Simulation summary

Crystal, Symmetry, Case, Theory, Remark, Result
low-cristobalite SiO2(101) with 4.9 single silanol groups per square nanometre, -, "reaction O-SiMe3* + HfCl4 → O-HfCl3* + SiMe3Cl (inhibitor's displacement; following O-H* + SiMe3(NMe2) → O-SiMe3* + HNMe2; the grafted Si is bonded to one O of the surface), 1.63 nm² cell", transition-state theory on r2SCAN+rVV10, not checked against measurements, "log10 of the surface reaction rate constant in s⁻¹, starting from the adsorbed state, at 400 °C -3.2"
polar orthorhombic (Pca21) Hf0.5Zr0.5O2 with Ni on 9.38% of the cation sites and compensating vacancies on 4.69% of the O sites, -, "stress-free, one quasi-random Zr15Hf14Ni3O61 cell, single domain, axis 1 the long one and 3 along the polarization as counted from fluorite", r2SCAN+rVV10, not checked against measurements, "33 component of the piezoelectric strain tensor d -2.4 pm/V; 31 component of the piezoelectric strain tensor d 1.3 pm/V; 32 component of the piezoelectric strain tensor d -2.3 pm/V; 15 component of the piezoelectric strain tensor d 1.6 pm/V; 24 component of the piezoelectric strain tensor d 15.2 pm/V; effective thin-film piezoelectric constant d33,f, clamped in plane, along c -2.83 pm/V"
Rh, "Fm-3m, #225", "unsupported (110) film with a thickness of 1.21 nm, made, 9 atomic layers, 300 K, current along [1-10]", PBEsol on rescaled r2SCAN geometries, not checked against measurements; functionals differ widely on its moments, ballistic conductance normalised to width 27.3 G₀/nm; conductance per unit cross-section in the ballistic limit 1.76 ×10¹⁵ S/m²; ratio of ballistic conductance per cross-sectional area to that of the bulk 0.755; ratio of electrical conductivity to that of the bulk for a common constant relaxation time 0.572
adsorbate-free W(100), -, "one impact of a neutral 25 eV He atom, incident along the normal, on a line that passes 1.87 Å from W at the top and 1.94 Å from W at the top, slab at 0 K, depths below the host's highest atom, negative above it", r2SCAN molecular dynamics, "one trajectory, not a mean", E_kin of the slab at 0.4 fs 0.00 eV; E_kin of the slab at 2.3 fs 0.00 eV; E_kin of the slab at 4.1 fs 0.00 eV; E_kin of the slab at 6.1 fs 0.00 eV; E_kin of the slab at 8 fs 0.00 eV; E_kin of the slab at 10.2 fs 0.03 eV
gas-phase reaction Zr(OMe)4(NH3) → Zr(OMe)4 + NH3, -, -, r2SCAN-D4//PBE0-D3(BJ), not checked against measurements, bond dissociation energy at 298 K (as an enthalpy) 53.3 kJ/mol
H interstitial near Si3N4 on both polar faces of GaN, -, "0.0 Å into the amorphous Si3N4 from interface 2, the N face, (000-1), of GaN against Si3N4, bonded to 1 N at charge +1, bonded to 1 N at charge -1", HISS, "one site in one model; shallow levels aren't counted; the defect moves or rebonds away from this site; the H stays a proton, with its electrons on the stack's own atoms", equilibrium trap charge state with the Fermi level at E_v of GaN 1 e; thermodynamically stable charge state at E_F = E_CBM in GaN -1 e
"sphalerite-structure AlN:(Ca,Ta) with 16.7 at.% Ca and 8.33 at.% Ta relative to all cations", -, "stress-free, one quasi-random Al36Ca8Ta4N48 cell", r2SCAN+rVV10, -, effective CN of N 3.5; mean bond distance of N to its bonded neighbours 1.917 angstrom
hydrogenated amorphous silicon carbonitride (SiCN:H) with 39% H (modelled as Si36N22C28H54), -, "one triplet O2 molecule, at one cell's bottleneck, in a ring of 12 Si, 5 C and 7 N atoms, centred 1.47 Å from the nearest atom of the undisturbed glass, closest contact O to H 2.00 Å", r2SCAN+rVV10, not checked against measurements; the glass is a bond-switching model; the search can miss sites where the gas takes an electron or reacts, "percolation barrier for permeation through the glass, measured from the free gas 1.05 eV; activation energy for diffusion, from the most stable site to the top of the easiest path through the glass 1.34 eV; zero-point energy (ZPE) correction to the energy barrier for permeation 0.05 eV"
amorphous InGaZnO4 with an amorphous Al2O3 overlayer, -, added F atom (bonded to 2 Al at 1.76 to 1.98 Å with an angle of 113°; 4.2 Å into the amorphous Al2O3 from the interface) at an O vacancy with added 2 F (charge 0; 5.6 Å into the amorphous Al2O3 from the interface) in a stack, HSE06 ΔSCF, atoms' shifts narrowly missed their lab check; one small model of the interface, "F 1s core-electron binding energy (CEBE) relative to E_v of amorphous InGaZnO4, after one-point calibration to experiment 683.10 eV"
H_O in orthorhombic Hf0.5Zr0.5O2 between TiN(111) electrodes with 5.6 extra O per nm², -, "8.0 Å from the electrode's outer plane at interface 1, in the orthorhombic Hf0.5Zr0.5O2, at a site bonded to 2 Hf + 1 Zr, 6.3×10¹³ per cm²", DFT (r2SCAN), one site in one model; the defect moves or rebonds away from this site; includes another atom's leaving its site; not checked against measurements, "formation energy at the metal gate Fermi level, chemical potentials from H2 and O2 molecules 5.19 eV"
oxygen–tantalum neutral-atom pair in isolation, -, "lowest electronic state found, head-on collision, by centre-of-mass energy", scalar-relativistic r2SCAN, "not checked against measurements; lacks spin-orbit coupling, which matters here", turning-point distance for a collision energy of 1 eV 1.289 angstrom; turning-point distance for a collision energy of 3 eV 1.261 angstrom; turning-point distance for a collision energy of 10 eV 1.185 angstrom; turning-point distance for a collision energy of 30 eV 1.055 angstrom; turning-point distance for a collision energy of 100 eV 0.861 angstrom
clean TiSi2(001) with the C54 structure, -, "bis(2,4-dimethylpentadienyl)ruthenium adsorbed, 1.57 nm² cell", r2SCAN+rVV10, crowded by its periodic images; includes a rearrangement of the surface; the adsorbed molecule has a nearly broken bond; the slab has a lower form, "change in surface dipole moment per simulation cell upon adsorption (positive when its positive end faces outward) 0.61 e Å; ΔWF upon adsorption -0.73 eV; adsorption-energy ZPE correction -0.12 eV; entropy change on adsorption (harmonic approximation, 250 °C, 1 bar) -203 J/(mol K)"
the gas-phase reaction Al(CH3CH(CH2)CH3)2(hfac) → Al(CH3CH(CH2)CH3)2 + hfac, -, hfac: hexafluoroacetylacetonate, PBE0-D3(BJ), not checked against measurements, ΔH_r(T = 298 K) 565.8 kJ/mol; ΔS at 298 K and 1 bar 231 J/(mol K)
neutral complex [Ba(C4H4O6)(H2O)7] in water, -, "distorted bicapped square antiprismatic, singlet, ligand bound by 2 alcohol OH and 1 carboxyl O, protonated at coordinated alcohol O ×2; ligand, in any protonation state: L-tartrate", B3LYP-D4/C-PCM with no outer waters, -, highest harmonic vibrational frequency 3846 1/cm
amorphous InGaZnO4 of low density (5.24 g/cm³), -, "Ga atom (with a share of the trapped electrons; neighbours O at 1.92, 2.01 and 2.09 Å; nearest metal Zn at 2.44 Å; 1.55 Å from the defect) at an O vacancy (charge 0; the missing O was bonded to 2 Ga and 1 Zn; nearest metals Zn at 1.5 Å, Ga at 1.5 Å, Ga at 2.6 Å, In at 3.3 Å and In at 3.8 Å)", DFT (r2SCAN), such values missed their lab check; a learned potential made the glass; includes a lasting rearrangement of the glass, ⁷¹Ga C_Q -36.5 MHz; asymmetry parameter of the nuclear quadrupole interaction 0.23
"CH2CO* → CH2* + CO* on Si-terminated RhSi(011) (MnP-type, b < a < c)", -, -, harmonic transition-state theory on rev-vdW-DF2, this method missed its lab check on barriers, "log10 of the forward rate coefficient in s⁻¹ at 200 °C 4.2; log10 of the forward rate coefficient in s⁻¹ at 300 °C 5.9; log10 of the forward rate coefficient in s⁻¹ at 400 °C 7.1; log₁₀(k_−1/s⁻¹), reverse step, per site with θ = 1 for each reacting adsorbate, T = 300 °C 6.4; log10 of the probability of reaction per surface impingement from the gas at 300 °C 0.0"
"amorphous Si44O66 (SiOₓ, x = 1.5)", -, "reaction Si-Si + NH3 → Si-NH2 + H-Si of one molecule with one Si-Si bond, at one 2.33 Å bond picked as typical, with the attacked Si bonded to 3 O and 1 Si, and the leaving Si to 1 O and 3 Si at angles of 104°, 108° and 114° to the bond", transition-state theory on r2SCAN+rVV10, "not checked against measurements; the glass is a bond-switching model; other bonds change too; the highest of 2 saddles; includes the molecule's move from another atom, where it may react more easily; no tunnelling or back reaction", "log10 of the frequency factor in s⁻¹ at 25 °C, zero-point term included 15.7; common logarithm of the rate constant in s⁻¹ at T = 400 °C, given a molecule neighboring the bond -6.0; log10 of the frequency factor in s⁻¹ at 400 °C, zero-point term included 14.1; common logarithm of the rate constant in s⁻¹ at T = 900 °C, given a molecule neighboring the bond 2.1; log10 of the frequency factor in s⁻¹ at 900 °C, zero-point term included 13.7"
CH3CH2I* decomposition to CH2CH2I* + H* over Ru(0001) in the presence of coadsorbed ethylcyclopentadienyl (EtCp) at 1.9 nm⁻², -, 1.59 nm² cell, optB88-vdW//rev-vdW-DF2, the same calculation in rev-vdW-DF2 missed its lab check on clean surfaces' barriers; the saddle is mainly another motion than the bond's breaking; a reactant or product has no intact minimum; the clean surface's cell may differ in width; the clean surface's value is doubtful; further bonds break past the saddle, "transition-state energy relative to that on the clean surface, both referenced to the gas phase 0.07 eV"
Cr diffusion in the Σ9 symmetric tilt grain boundary of fcc Au with (221) boundary plane and [1-10] tilt axis, -, -, RPBE, the same calculation in r2SCAN missed its lab check; may depend on the cell's width, "activation energy in the easiest direction minus the bulk value -0.25 eV; activation energy in the easiest direction minus the bulk value, plus the segregation energy -0.25 eV"
"OH/H-terminated Si(100)-(2×1) (one of each per dimer, all OH on the same side of the dimer row)", -, "F atom (bonded to Si of the surface; one of 2 alike) of reacted F2 (split into 2 × F (on Si)), coverage 0.85 per nm²", PBEsol ΔSCF on r2SCAN+rVV10 geometries, not checked against measurements; other products may be lower, F 1s XPS chemical shift referenced to the F-bonded F atom of gas-phase F2 -6.84 eV
"o-HfO2 (Pca2₁, polar)", -, "clamped to the polar phase's (111) plane at -1% biaxial strain, in its own lowest orientation", r2SCAN+rVV10, not checked against measurements, relative energy with respect to the ferroelectric Pca2_1 film 0.0 meV per formula unit
corundum (Al2O3), -, "O-site N, charge 0, spin 1/2, about C2 symmetry, nucleus: Al with 5 O at 1.86 to 2.00 Å and 1 N at 1.89 Å, 1.89 Å from the atom with the most spin, mean of 2 alike", PBEsol on HSE06 geometries, -, aluminum-27 nuclear quadrupole coupling eQV_zz/h -5.90 MHz; Voronoi spin population of the atom 0.003 electrons
gaseous NSi2H6, -, name: disilylaminyl radical, ωB97M-V without VV10//ωB97X-D3(BJ), -, electric dipole moment 0.69 D
water-induced Si–Ge bond scission in aqueous SiH2F-GeH3 (a molecular model of SiGe), -, "3 further explicit waters, in pure water, associative path", DLPNO-CCSD(T)/CBS//B3LYP-D4 plus ωB97M-V/SMD solvation, "this method missed its lab check; in ωB97M-V/SMD it lies below a neighboring minimum, so is no barrier from that side", "G_rel of the 1st TS (Si–O formation with 2-fold H transfer, 25 °C, separated reactants as reference) 83.8 kJ/mol"